First-principles data

Calculations on the reaction O-CrO2Cl* + H2O → O-CrO2(OH)* + HCl (co-reactant's ligand exchange; following O-H* + CrO2Cl2 → O-CrO2Cl* + HCl; the grafted Cr is bonded to one O of the surface) on α-cristobalite SiO<sub>2</sub>(101) with 4.9 single Si-OH groups per nm² (slab model with a 1.63 nm² lateral cell) with RPBE//r²SCAN+rVV10 (remark: not checked against measurements) yield a pre-reaction adsorption energy, negative when bound of -0.34 eV, an E(separated products) − E(separated reactants) of 0.33 eV, a reaction energy at the most stable site found, from separated reactants to separated products of 0.24 eV, a reaction energy from separated reactants to adsorbed products, before desorption of 0.28 eV and a desorption energy of the volatile product of 0.06 eV.